Simulation summary

1. hydroxylated anatase TiO2(001), with 4.7 terminal OH per nm², surface Ti atom (bonded to 4 O, and to S of the adsorbate; 1.5 Å below the adsorbate-free surface's top heavy atom) beside the adsorbed product of the step OH* + H2S → SH* + H2O, coverage 0.78 per nm²: HSE06 ΔSCF on r²SCAN+rVV10 geometries (remark: its lab check passed, but had no case like this; the real surface's full reconstruction is left out; the product may have lower forms; less sure for a transition metal in a compound) XPS chemical shift of Ti 2p3/2 from the substrate component -0.68 eV
2. bare TiN(100), surface Ti atom (bonded to 5 N, and to I of the adsorbate; 0.1 Å below the adsorbate-free surface's top heavy atom) beside intact adsorbed HI, coverage 0.86 per nm²: r²SCAN ΔSCF on r²SCAN+rVV10 geometries (remark: its lab check passed, but had no case like this; at best metastable, as a reacted form is lower) XPS chemical shift of Ti 2p3/2 from the substrate component 0.06 eV, initial-state Ti 2p3/2 chemical shift referenced to the substrate signal 0.13 eV, final-state (screening) contribution to the Ti 2p3/2 binding energy shift from the substrate line -0.07 eV